Crystal	Space group	Case	Theory	Result
monoclinic Mn2 O8 S3	C2/c	-	PBE+U	largest local spin magnetic moment μ_spin 4.650 μ_B
TiCl3 (titanium trichloride)	-	freestanding sheet	DFT-PBE	largest local spin magnetic moment μ_spin 0.752 μ_B
orthorhombic Cu1 F8 Ir1	Imm2	-2.25% uniaxial strain along [100]	DFT-PBE	largest local spin magnetic moment μ_spin 1.178 μ_B
cubic K3MoF6 (potassium hexafluoromolybdate(III))	Fm-3m	at 10 GPa	DFT-PBE	largest local spin magnetic moment μ_spin 2.429 μ_B
KTlCr2F6	Fm-3m	+3% biaxial strain in the (001) plane	DFT-PBEsol	largest local spin magnetic moment μ_spin 3.698 μ_B; strain energy E_s 9.002 meV per atom; average in-plane stress (σ_xx + σ_yy)/2 (tensile > 0) 3.526 GPa
Br3 Cl1 Cr2 I2	-	freestanding sheet, -0.5% biaxial strain in its plane	hybrid DFT (HSE06)	largest local spin magnetic moment μ_spin 3.096 μ_B
orthorhombic Lu1 Ni5 Sn1	Pnma	-	DFT-PBE	largest local spin magnetic moment μ_spin 0.000 μ_B
Cu2CoSnS4	Fmm2	+2% uniaxial strain along [001]	DFT-PBE	largest local spin magnetic moment μ_spin 2.084 μ_B; strain energy E_s 1.249 meV per atom; uniaxial stress σ (positive in tension) 0.996 GPa